First-principles data

compound & case & functional & remark & C_Q(¹¹⁵In) [MHz] \\
\hline
amorphous indium zinc oxide with an atomic In:Zn ratio of 5:1 & In atom (bonded to 5 O at 2.05 to 2.20 Å), defect-free quenched configuration #5 & r2SCAN with semicore states & such values missed their lab check, which had only other elements; a learned potential made the glass & 370 \\